## Mo(CO)6 adsorbed on Mo(110) precovered with 4.6 NH per nm², 1.75 nm² cell
rev-vdW-DF2 results
remark: this method missed its lab check on clean surfaces
adsorption energy (negative values indicate binding): -4.55 eV
change in adsorption energy relative to the clean surface (positive = weaker binding): 0.14 eV

## the Σ99 (557)[1-10] symmetric tilt grain boundary in fcc Au
PBEsol + spin-orbit coupling + Landauer transport results
remark: the same calculation in r2SCAN missed its lab check; a lower structure may exist; may depend on the cell's size; the boundary changed form in its last relaxation
area-normalized resistance: 0.244 fΩ m²
mean reflection coefficient for electrons: 17.1 %
area-normalised Landauer conductance, G/A: 0.7013 ×10¹⁵ S/m²

## amorphous In-Zn oxide (In:Zn = 1:3), O atom (bonded to 1 In and 3 Zn; 2.77 Å from the defect) at interstitial H (charge -1; as a hydroxyl; nearest metals Zn at 2.3 Å, Zn at 2.4 Å, In at 2.7 Å, Zn at 2.7 Å and Zn at 2.8 Å)
r2SCAN meta-GGA results
remark: not checked against measurements; a learned potential made the glass; it may ionize in a larger cell; metals trap two of the electrons, and in HSE06 such forms are almost never as stable as charge +1; without the cell's charged background, about 0.2 eV higher per unit of positive charge; with the core hole its sign may differ
O 1s binding energy shift without final-state effects, relative to the O average in the defect-free film: -0.34 eV
O 1s binding energy shift in the initial-state approximation, relative to the same atom without the defect: -0.32 eV

## AlH(CH$_{3}$)Br* → AlHBr* + CH$_{3}$* on Al-terminated γ-TiAl(110)
rev-vdW-DF2 results
remark: this method puts whole depositions too far uphill
reaction energy at infinite separation of the adsorbed species: 0.39 eV

## (111)-oriented Si slab terminated with one H per top atom and then given 0.9 Cl-for-H substitutions per nm², recoil ejection of SiCl from the surface, kick along the outward normal to the group SiCl as a whole, which has 3 Si-Si bonds to the surface and whose Si lies 2.09 Å below the highest atom, 1.15 nm² cell at 0 K
r2SCAN meta-GGA results
mean length of its Si-Si bonds to the surface (before the kick): 2.35 Å
Si-Cl bond length within the group (before the kick): 2.09 Å
summed Bader atomic charges of the moiety before the momentum kick: -0.29 e

## the product complex of the gas-phase silylation Ru(MeCp)2 + SiH4 → Ru(MeCp)(SiH3) + MeCpH, singlet; MeCpH: 1-methylcyclopentadiene
r²SCAN-D4//ωB97X-D3(BJ) results
remark: not checked against measurements
enthalpy change from the free reactants at 298 K: 33.7 kJ/mol

## Cu(111) with a single adatom, added Cu atom (originally bonded to 3 Cu) carrying 1 Cl and 1 CNCH3, 1.37 nm² cell
r²SCAN+rVV10 results
Cu Bader charge: 0.48 e
combined Bader charge of the ligands: -0.58 e
outward displacement of the Cu atom: 0.16 angstrom
shortest Cu–surface bond length: 2.49 angstrom
residual coordination number of the Cu atom to the surface: 3

## unsupported slab model of β-Ga$_{2}$O$_{3}$($\bar{2}$01) built from 6 cation layers of the C2/m crystal, indexed on a 12.2 × 3.0 × 5.8 Å cell, at -2% biaxial strain, bare
r²SCAN+rVV10 results
remark: not checked against measurements; the k-mesh can miss a band edge
electron affinity from the bulk CBM, averaged over both surfaces: 5.30 eV

## gas-phase protolysis MoO2Br2 + CH3CH(CH3)OH → MoO2(CH3CH(CH3)O)Br + HBr
transition-state theory with Eckart tunneling on PW6B95-D3(BJ)//ωB97X-D3(BJ) results
remark: the same calculation in ωB97M-V missed its lab check on rates
log10 of the high-pressure-limit rate constant (cm³ molecule⁻¹ s⁻¹) at 100 °C: -19.6
log10 of the high-pressure-limit rate constant (cm³ molecule⁻¹ s⁻¹) at 200 °C: -18.7
log10 of the high-pressure-limit rate constant (cm³ molecule⁻¹ s⁻¹) at 300 °C: -18.2
log10 of the high-pressure-limit rate constant (cm³ molecule⁻¹ s⁻¹) at 400 °C: -17.8

## gas-phase abstraction Ru(dmpd)2 + CH3 → Ru(CH3C(CH2)CHC(CH2)CH2)(dmpd) + CH4, dmpd: 2,4-dimethylpentadienyl
ωB97M-V//ωB97X-D3(BJ) results
transmission coefficient κ (Eckart tunneling, highest TS, 100 °C): 9.2
transmission coefficient κ (Eckart tunneling, highest TS, 200 °C): 3.6
transmission coefficient κ (Eckart tunneling, highest TS, 300 °C): 2.4
transmission coefficient κ (Eckart tunneling, highest TS, 400 °C): 1.9

## a-In-Zn-O (cation ratio In:Zn = 1:1), O atom (of those within 4 Å) whose 1s level changes most at an O vacancy (charge +2)
LAK with a full core hole on r²SCAN geometries results
remark: such values missed their lab check; a learned potential made the glass; some sites aren't minima in HSE06; some sites include a lasting rearrangement of the glass
average shift in the center of gravity of the O K-edge absorption spectrum relative to the same atom without the defect (16 sites): -0.03 eV
shift in the center of gravity of the O K-edge absorption spectrum relative to the same atom in the defect-free structure, lowest value among 16 sites: -0.54 eV
defect-induced shift of the O K-edge XAS centroid for the same atom (highest of 16 sites): 0.35 eV
spread (1 s.d.) of the shift in the centre of gravity of the O K-edge absorption among 16 sites: 0.21 eV
6-site average of the K-edge NEXAFS centroid shift for O bonded to 2 In and 2 Zn, with respect to the same atom in the defect-free cell: -0.01 eV
4-site average of the K-edge NEXAFS centroid shift for O bonded to 3 In and 1 Zn, with respect to the same atom in the defect-free cell: 0.01 eV

## atomic H adsorbed on bare α-MoO$_{3}$(010), coverage 0.77 per nm²
r²SCAN+rVV10 results
net Bader charge of the adsorbate: 0.60 e
shift in the local vacuum level above the surface upon adsorption: -0.02 eV
size of the Hirshfeld-partitioned spin moment on the adsorbed species: 0.00 μ_B

## amorphous InGaZnO4 of low density (5.53 g/cm³), Zn atom (bonded to 4 O at 1.93 to 2.09 Å), defect-free, quenched sample 5
LAK on r²SCAN geometries results
remark: such values missed their lab check; a learned potential made the glass
⁶⁷Zn quadrupolar coupling constant C_Q: 17.9 MHz

## gas-phase dissociative ionization e⁻ + Ti(NH2)2(NMe2) → Ti(NH2)2 + NMe2⁺ + 2 e⁻
r²SCAN-D4//ωB97X-D3(BJ) results
remark: not checked against measurements; a ground state's spin is unsure; the ion is taken intact, though it has a lower isomer
thermochemical threshold at 0 K: 12.12 eV

## t-ZrO$_{2}$ (space group P42/nmc) co-doped with 6.25% La and 3.12% Ti on cation sites plus 1.56% compensating V_O per O site, stress-free, one quasi-random Zr29La2TiO63 cell
HSE06 hybrid DFT results
remark: the same calculation in r2SCAN+rVV10 missed its lab check; the tetragonal cell is distorted, and is tetragonal only on average
average low-frequency dielectric constant at constant strain: 41.5
minimum principal value of the static relative permittivity tensor at fixed strain: 23.0
median principal value of the static relative permittivity tensor, constant strain: 46.6
highest principal static k value at fixed strain: 55.0

## o-Hf$_{0.5}$Zr$_{0.5}$O$_{2}$(100) on a-SiO$_{2}$, O atom (bonded to 1 H at 0.97 Å, 2 Hf at 2.21 to 2.26 Å and 1 Zr at 2.39 Å; bonded to the added H; 3.2 Å into the orthorhombic Hf0.5Zr0.5O2 from the interface) at interstitial H (charge +1; 4.0 Å into the orthorhombic Hf0.5Zr0.5O2 from the interface) in a stack
PBEsol ΔSCF on HSE06 geometries results
remark: atoms' shifts narrowly missed their lab check; one small model of the interface; the alloy is an ordered stand-in
O 1s CLS vs. the same atom with the defect absent: 1.95 eV
contribution of initial-state effects to the oxygen 1s XPS shift compared with the same atom without the defect: 1.28 eV
final-state term of ΔE$_{B}$(O 1s) relative to the same atom in the defect-free model: 0.67 eV